Simulation summary

Within HSE06, Ga on Mg's site next to Na on Mg's site in MgO (Fm-3m) (charge -1, spin 1/2, about C2v symmetry, nucleus: Mg with 6 O at 2.07 to 2.14 Å, 4.15 Å from the atom with the most spin, mean of 2 alike) (remark: this charge is never the stable one) is found to have an e²qQ/h for ²⁵Mg of -1.63 MHz, an EFG asymmetry (Vxx − Vyy)/Vzz of 0.01, an integrated spin magnetization in the atom's Voronoi volume of 0.009 electrons, a spin-up minus spin-down s occupation in the atom's PAW sphere of 0.003 electrons, a PAW-sphere p spin population of the atom of 0.002 electrons and a d-orbital spin population in the atom's PAW sphere of 0.001 electrons.
A magnesium-for-aluminum substitution next to a magnesium-for-aluminum substitution (Mg_Al–Mg_Al) in α-aluminum oxide (R-3c) (charge -1, spin 1/2, about C1 symmetry, nucleus: Mg with 6 O at 1.95 to 2.06 Å, part of the defect, 2.02 Å from the atom with the most spin) was studied in HSE06, where its e²qQ/h for ²⁵Mg equals 5.98 MHz, its EFG asymmetry (Vxx − Vyy)/Vzz equals 0.59, its integrated spin magnetization in the atom's Voronoi volume equals -0.002 electrons, its spin-up minus spin-down s occupation in the atom's PAW sphere equals -0.001 electrons and its PAW-sphere p spin population of the atom equals -0.001 electrons.
Within HSE06, a vanadium-for-silicon substitution next to a magnesium-for-silicon substitution in 4H-silicon carbide (P6₃mc) (4H polytype, charge -2, spin 1/2, on the quasi-cubic site of Si and the quasi-cubic site of Si, about C1 symmetry, nucleus: Mg with 4 C at 2.08 to 2.11 Å, part of the defect, 3.04 Å from the atom with the most spin) is found to have an e²qQ/h for ²⁵Mg of 4.33 MHz, an EFG asymmetry (Vxx − Vyy)/Vzz of 0.53, an integrated spin magnetization in the atom's Voronoi volume of -0.004 electrons, a PAW-sphere p spin population of the atom of -0.001 electrons and a d-orbital spin population in the atom's PAW sphere of -0.001 electrons.
Mg on Al's site next to Mg on Al's site in wurtzite AlN (P63mc) (charge +1, spin 3/2, about C1 symmetry, nucleus: Mg with 4 N at 1.97 to 2.13 Å, part of the defect, 2.05 Å from the atom with the most spin) was studied in DD-PBE0 on HSE06 geometries, where its e²qQ/h for ²⁵Mg equals -13.7 MHz and its integrated spin magnetization in the atom's Voronoi volume equals 0.041 electrons.